Q: What does r2SCAN+rVV10 give for tetragonal Nb₇Ge (No. 139)?
A: The density of states within about 0.2 eV of the Fermi energy is 1.102 states/eV per atom.

Task: estimate the DFT-PBEsol result for hexagonal HfAuZn₄ (No. 191) (-0.8% uniaxial strain along [0001]).
Answer: density of states within about 0.2 eV of the Fermi energy 0.347 states/eV per atom, E_strain 0.757 meV atom⁻¹ and axial stress under uniaxial loading (tensile positive) -1.379 GPa

Task: estimate the SG4 result for cubic NbPtCu₄ (No. 216) (+3.6% biaxial strain in the (001) plane, other dimensions held).
Answer: density of states within about 0.2 eV of the Fermi energy 0.612 states/eV per atom, E_strain 42.87 meV atom⁻¹ and mean in-plane normal stress in the tension-positive convention 14.13 GPa

Q: What does DFT-PBEsol give for Re2GaC (P63/mmc)?
A: The density of states within about 0.2 eV of the Fermi energy is 0.797 states/eV per atom.

Q: What does rev-vdW-DF2 give for trigonal SnPtS₃Te (No. 156) (+1.6% uniaxial strain along [11-20])?
A: The density of states within about 0.2 eV of the Fermi energy is 0.388 states/eV per atom, the E_strain is 1.070 meV atom⁻¹ and the axial stress under uniaxial loading (tensile positive) is 1.203 GPa.

Task: estimate the DFT-r2SCAN result for trigonal Co₆PtNi₂ (No. 164).
Answer: density of states within about 0.2 eV of the Fermi energy 0.796 states/eV per atom, spin polarization P close to the Fermi level -66.88 % and highest spin magnetic moment among all atomic sites 1.965 Bohr magnetons

Task: estimate the BEEF-vdW result for tetragonal VW₈ (No. 139) (+3.6% shear strain between [100] and [001]).
Answer: density of states within about 0.2 eV of the Fermi energy 0.409 states/eV per atom, E_strain 8.600 meV atom⁻¹ and shear stress τ 4.866 GPa

Q: What does r2SCAN+rVV10 give for trigonal Fe₂O (No. 164)?
A: The density of states within about 0.2 eV of the Fermi energy is 0.669 states/eV per atom, the average Fermi velocity is 2.589 10⁵ m/s, the spin polarization P close to the Fermi level is -82.64 % and the highest spin magnetic moment among all atomic sites is 3.289 Bohr magnetons.

Task: estimate the r2SCAN+SOC result for V2CrB6 (P6/mmm).
Answer: density of states within about 0.2 eV of the Fermi energy 0.390 states/eV per atom, highest spin magnetic moment among all atomic sites 1.863 Bohr magnetons and largest single-atom μ_orb (magnitude) 0.012 Bohr magnetons

Q: What does r2SCAN+SOC give for MoB (I41/amd) (at 4 GPa)?
A: The density of states within about 0.2 eV of the Fermi energy is 0.307 states/eV per atom.

Q: What does mBEEF give for rhombohedral Y₃C₂ (No. 166) (at 1 GPa)?
A: The density of states within about 0.2 eV of the Fermi energy is 0.268 states/eV per atom.

Task: estimate the DFT (LDA) result for SbScSeTe2 (R3m).
Answer: density of states within about 0.2 eV of the Fermi energy 0.049 states/eV per atom